Calculated properties

Compound; Symmetry; Functional; Remark; Energy of mixing ΔE_mix (reference states: AsOF and POF, both in space group Cc) [meV atom⁻¹]
AsPO₂F₂; P1, no. 1; PBEsol+D3(BJ); doubtful: it includes the strain energy of another functional's geometry; -15.35